Compound  Case  Theory  Remark  G(product complex) − G(separated reactants) at 25 °C [kJ/mol]
In-O cleavage by aqueous acetic acid in an In(OH)2(H2O)-OIn(OH)2(H2O) cluster representing In2O3  plus 3 explicit H2O, etchant conc. 1 M, route beginning with attachment of the incoming group to the metal  ωB97M-V/C-PCM//B3LYP-D4  this method missed its lab check; includes the metal's uptake of water; the metal may hold too few waters; forms with a further bridge, which can be much lower, were left out  -84.1
the aqueous cleavage of the Si-Si bond of SiH(SiH3)2-SiH3 (a cluster model of silicon) by OH⁻  2 further explicit waters, etchant at 1 mol/L, associative path  ωB97M-V/C-PCM//B3LYP-D4  this method missed its lab check  -67.9
aqueous cleavage of the Si-O bond of Si-OH at a corner of the cube Si8O12, whose other corners bear H (a cluster model of SiO2) by HF2⁻  associative attack at 1 molar etchant, with 3 more water molecules included explicitly  ωB97M-V/SMD//B3LYP-D4  this method missed its lab check  35.9
cleavage of the Hf–O bond by HF in water for the Hf(OH)3-OHf(OH)3 cluster model of HfO2  1 supplementary explicit water, [etchant] 1 mol/L, the new group coordinating to the metal as the first step  PBE0-D3(BJ)/SMD//B3LYP-D4  this method missed its lab check; includes the metal's uptake of water; the metal may hold too few waters; forms with a further bridge, which can be much lower, were left out  -33.4
Si–N scission reaction between F⁻ and a water-solvated silicon nitride cluster (Si(OH)3-NHSiH3)  associative attack at 1 molar etchant, with 2 more water molecules included explicitly  r2SCAN-D4/SMD//B3LYP-D4  this method missed its lab check  -22.7
attack of HF(aq) that breaks the Si–N bond of Si(NH2)2(OH)-NHSiH3 (a cluster representing silicon nitride)  1 further explicit water, etchant at 1 mol/L, associative path  ωB97M-V/C-PCM//B3LYP-D4  this method missed its lab check  -74.1
the aqueous cleavage of the V-O bond of VO(OH)2-OVO(OH)2 (a cluster model of V2O5) by OH⁻  3 further explicit waters, etchant at 1 mol/L, hydrolysis  ωB97M-V/C-PCM//B3LYP-D4  this method missed its lab check; includes the metal's uptake of water; the metal may hold too few waters; forms with a further bridge, which can be much lower, were left out  -48.9
attack of H3PO4(aq) that breaks the Si–N bond of SiF3-N(SiH3)2 (a cluster representing silicon nitride)  associative attack at 1 molar etchant, with 6 more water molecules included explicitly  LC-ωPBE-D3(BJ)/SMD//B3LYP-D4  this method missed its lab check  -10.5
In(OH)2(H2O)-OSn(OH)3 cluster (model of an In-, Ga-, Zn- or Sn-based oxide such as IGZO or ITO) undergoing In-O bond cleavage by HF in aqueous solution  plus 3 explicit H2O, etchant conc. 1 M, route beginning with attachment of the incoming group to the metal  ωB97M-V/C-PCM//B3LYP-D4  this method missed its lab check; a structure keeps a stray imaginary mode; includes the metal's uptake of water; the metal may hold too few waters; forms with a further bridge, which can be much lower, were left out  -104.5
H2C2O4-mediated scission of the Al–O bond of the Al2O3 cluster model Al(OH)2(H2O)-OAl(OH)2(H2O) in water  plus 3 explicit H2O, etchant conc. 1 M, route beginning with attachment of the incoming group to the metal  ωB97M-V/SMD//B3LYP-D4  this method missed its lab check; includes the metal's uptake of water; the metal may hold too few waters; forms with a further bridge, which can be much lower, were left out  -93.9
Si–N bond cleavage in the silicon nitride cluster model Si(NH2)(OH)2-NHSiH3 by F⁻ with NH4⁺ in aqueous solution  explicit solvation by 3 extra waters, 1 molar etchant in preassociated form, associative channel  LC-ωPBE-D3(BJ)/SMD//B3LYP-D4  this method missed its lab check  -35.9
wet-etch reaction in which aqueous NH2O⁻ breaks the Si-Si bond of silicon modeled as a SiHF2-SiH3 cluster  associative attack at 1 molar etchant, with 3 more water molecules included explicitly  ωB97M-V/SMD//B3LYP-D4  this method missed its lab check  -171.7
Si–O bond cleavage in Si(OH)F2-OSi(OH)3 (SiO2 cluster model) by HF with HCl in aqueous solution  explicit solvation by 3 extra waters, 1 molar etchant in preassociated form, associative channel  LC-ωPBE-D3(BJ)/SMD//B3LYP-D4  this method missed its lab check  22.9
the aqueous cleavage of the Ge-O bond of Ge(OH)3-OSiH3 (a cluster model of SiGe's oxide) by H3PO4  6 further explicit waters, etchant at 1 mol/L, associative path  LC-ωPBE-D3(BJ)/SMD//B3LYP-D4  this method missed its lab check  30.6
Si–Si bond cleavage in the SiGe cluster model SiF3-Si(SiH3)2GeH3 by HF2⁻ in aqueous solution  associative attack at 1 molar etchant, with 3 more water molecules included explicitly  PBE0-D3(BJ)/SMD//B3LYP-D4  this method missed its lab check  -108.2
cleavage of the Si–O bond by H3PO4 in water for the SiF3-OSi(OH)3 cluster model of SiO2  1 further explicit water, etchant at 1 mol/L, associative path  r2SCAN-D4/SMD//B3LYP-D4  this method missed its lab check  22.9